compound  case  theory  remark  quadrupole coupling constant C_Q of ¹¹⁵In [MHz]
amorphous InGaZnO4 of low density (5.24 g/cm³)  In atom (bonded to 4 O; 2.48 Å from the defect) at interstitial H (charge +1; as a hydroxyl; nearest metals Zn at 2.4 Å, In at 2.5 Å, In at 2.7 Å, In at 2.7 Å and Zn at 3.6 Å)  HSE06 on r2SCAN geometries  such values missed their lab check, which had only other elements; a learned potential made the glass  303